formula & space group & theory & remark & net magnetic moment μ [μ_B/atom] \\
\hline
NdTmSiO5 & C2/c & r²SCAN & 4f moments left out & 0.0 \\